First-principles data

r2SCAN+rVV10 predicts that VSe2I2 (C2/m, monoclinic) has a density of 5.23 g/cm³, an energy above competing phases of 43 meV/atom and a cohesive energy of 3.15 eV/atom. DFT-r2SCAN gives AgTeO3 (P21/m, monoclinic) a density of 6.81 g/cm³, an energy above competing phases of -7 meV/atom and a cohesive energy of 3.53 eV/atom. r2SCAN+rVV10 gives CrSe2 (P-3m1, trigonal) a density of 5.74 g/cm³, an energy above competing phases of 43 meV/atom, a cohesive energy of 3.70 eV/atom and a states at Fermi level of 0.49 per eV per atom. r2SCAN+U gives Mn3(PO4)2 (R-3m, rhombohedral) a density of 4.18 g/cm³. Experiment gives Mn3(PO4)2 (phase not stated) a density of 3.798 g/cm³ (X-ray cell).